isolated Ga adatom on the bare InP(110) surface | r2SCAN+rVV10 | adatom–P bond length (shortest) at the most stable site: 2.57 Å | vertical adatom height in the most favourable adsorption site, referenced to the clean surface's outermost atom: 0.71 Å | Bader charge at the preferred adsorption site: 0.28 e | magnitude of the adatom's Hirshfeld magnetic moment (spin only) at the lowest-energy site: 0.29 μ_B